Calculated properties

1. GeSiC2 (P3m1, #156), Ge_C^{×} (next to 4 Si), 32-atom supercell, elemental reference states: BLYP (remark: doubtful: it includes the strain energy of another functional's geometry) E_form 5.89 eV
2. K4PtGeF12 (P-3m1, #164), H_i^{×}, 36-atom supercell, elemental reference states: GGA-PBEsol E_form 0.25 eV
3. MgZnO2 (R3m, #160), V_O^{×} (next to 3 Mg and 1 Zn), 28-atom supercell, elemental reference states: r²SCAN E_form 5.78 eV
4. Pt2GeSi (Pmma, #51), Si_Pt^{×} (next to 2 Ge and 4 Si), 32-atom supercell, elemental reference states: GGA-PBE (remark: doubtful: it includes the strain energy of another functional's geometry) E_form 3.64 eV
5. rhombohedral Sb (R-3m), neutral Sb vacancy, 32-atom cell, from the pure elements: PBE+D4 (remark: doubtful: it includes the strain energy of another functional's geometry) E_form 1.86 eV [measured: Sb (rhombohedral, R-3m): vacancy formation energy = 1.4 eV]
6. Hf5ZrN6 (P-3m1, #164), V_Hf^{×} (site 1 of 3), 36-atom supercell, elemental reference states: SevenNet-l3i5 (machine-learned potential) E_form 2.18 eV
7. LuRu3C (Cmmm), neutral Lu-on-Ru antisite (site 1 of 2), under +2.4% of biaxial strain in the (110) plane (on the ordered crystal's own axes), 30-atom cell, from the pure elements: GGA-PBEsol E_form 0.17 eV
8. YSc2In2N5 (R-3m, #166), Cu_i^{×}, 30-atom supercell, elemental reference states: SevenNet-l3i5+D3(BJ) (machine-learned potential) E_form 3.83 eV
9. cubic perovskite KTaO3, V_K^{×}, 35-atom supercell, elemental reference states: r²SCAN E_form 4.94 eV
10. InGaO3 (Cm), neutral Cu interstitial, 30-atom cell, from the pure elements: r²SCAN E_form 2.76 eV
11. laffittite (AgHgAsS3), V_Ag^{×}, 36-atom supercell, elemental reference states: GGA-PBEsol E_form 0.96 eV
12. SrPd2AsP (I4mm), neutral P vacancy, 25-atom cell, from the pure elements: PET-MAD-S 1.6 (machine-learned potential) E_form 1.58 eV
13. RuNiSi2 (Pmn21, #31), Ru_Ni^{×}, 32-atom supercell, elemental reference states: DFT-LDA (remark: doubtful: it includes the strain energy of another functional's geometry) E_form 0.37 eV
14. Sr4PtAu3As4 (P63/mmc, #194), H_i^{×}, 24-atom supercell, elemental reference states: DFT-LDA (remark: doubtful: it includes the strain energy of another functional's geometry) E_form -0.07 eV
15. W2MoS6, V_S^{×} (next to 3 W) in a sheet, 27-atom supercell, elemental reference states: GGA-PBE (remark: doubtful: it includes the strain energy of another functional's geometry) E_form 2.63 eV
16. wurtzite CdSe (P63mc), neutral Cd vacancy, 36-atom cell, Cd-rich: GGA-PBEsol E_form 3.29 eV